First-principles data

Q: What does RPBE on rescaled PBEsol geometries give for the Ni impurity on the (111) surface of cubic Rh in Fm-3m (Ni adsorbed at a threefold hcp site on the terrace, one every 8.0 Å along the step direction, unreconstructed (332) vicinal with 12.3 Å wide terraces and close-packed type-B steps (triangular microfacets))?
A: The magnetic moment on the Ni atom is 0.8 μB.

Task: estimate the r2SCAN+rVV10 result for Si2Cl6 on H-terminated Si0.5Ge0.5(100)-(2×1), with one H per dimer atom (associative (non-dissociative) adsorption at 0.82 nm⁻²) (remark: not checked against measurements; one random arrangement of the alloy).
Answer: energy of adsorption, negative when adsorption is favorable -0.49 eV

Q: What does r2SCAN-D4//ωB97X-D3(BJ) give for the gas-phase dissociative ionization e⁻ + InMe2(OiPr) → InMe(OiPr) + CH3⁺ + 2 e⁻ (remark: not checked against measurements)?
A: The thermodynamic energy threshold E_thr at 0 K is 12.47 eV.

Task: estimate the HSE result for orthorhombic Cu3Ba2P4 in Ibam (r2SCAN-relaxed structure, c < a < b).
Answer: areal ballistic conductance for transport normal to the (111) plane 0.261 ×10¹⁵ S/m²